Simulation summary

With hybrid DFT (HSE06), we obtain for Sr2ZrTiO6 (space group I4/m) (-0.75% uniaxial strain along [110]) a calculated band gap of 4.15 eV.

Calculations on CSi5N8 (space group I-4) with HSE06@PBE yield a calculated band gap of 3.67 eV.

Calculations on MoN2W (space group Cc) ((001) biaxial strain, ε_∥ = -3%, ε_⊥ = 0) with SevenNet-0 (machine-learned potential) yield an energy relative to the unstrained cell of 49.52 meV/atom and a mean in-plane stress, positive in tension of -26.41 GPa.

Calculations on CoFeNi (space group I4mm) (+2% biaxial strain parallel to (100)) with SevenNet-0 (machine-learned potential) yield an energy relative to the unstrained cell of 4.088 meV/atom and a mean in-plane stress, positive in tension of 2.991 GPa.

Calculations on AuLi2Sn (space group F-43m) with r2SCAN+D3(BJ) yield a calculated band gap of 0.00 eV.

With DFT (PBE), we obtain for C2TaTi (space group Pmm2) a formation energy of -0.20 eV/atom.

With rVV10, we obtain for Ge2VBiS5 (space group P3m1) (at 6 GPa) a lattice constant a of 3.740 Å, a lattice constant c of 14.70 Å, a density of 5.274 g/cm³, a mean distance to the nearest neighbour of 2.576 Å, a shortest distance from Ge to its first shell of neighbours of 2.613 Å and a longest distance from Ge to its first shell of neighbours of 2.716 Å.

With DFT (PBEsol), we obtain for MgLaYO4 (space group I4mm) (at 6 GPa) a calculated smallest direct gap of 2.743 eV.

With DFT-LDA, we obtain for HfSe3Sr (space group Pm-3m) a formation energy of -1.45 eV/atom.

With DFT (PBEsol), we obtain for spinel Sn3N4 (space group Fd-3m) an energy relative to the P31c structure of -151.7 meV/atom.

With DFT-LDA, we obtain for O4ScTa (space group P-4m2) a calculated band gap of 2.42 eV.

Calculations on HfWMo2N4 (space group C2/m) (+2% biaxial strain in the (001) plane) with DFT (PBE) yield a volume of 10.9 Å³/atom.

With PBE+D4, we obtain for cubic InP (space group F-43m) a calculated band gap of 0.63 eV. Measurements on it find a band gap of 1.3 eV (sphalerite).

With DFT (PBEsol), we obtain for BeS4Zn3 (space group P3m1) an electron effective mass of 0.21 m_e.

With PET-MAD-S 1.6 (machine-learned potential), we obtain for cubic BaZrO3 (space group Pm-3m) (+2% biaxial strain in the (111) plane, other dimensions held) an energy relative to the unstrained cell of 12.81 meV/atom and a mean in-plane stress, positive in tension of 6.620 GPa.

Calculations on Nb2S3Se5W2 (space group P3m1) with PBE+D3(BJ) yield a density of states within about 0.4 eV of the Fermi level of 0.368 states/eV per atom.